| Compound | Method | Remark | d_min(adatom–Hf) at the lowest-energy adsorption site [angstrom] | Adatom height at the lowest-energy site, relative to the outermost atom of the clean surface [angstrom] | Absolute Hirshfeld spin moment of the adatom at its most stable site [μB] |
|---|---|---|---|---|---|
| a single Fe adatom on Hf(0001) | PBEsol | the adatom is metastable, as it's lower once it enters or rearranges the surface; functionals disagree on its spin | 2.39 | 1.61 | 0.00 |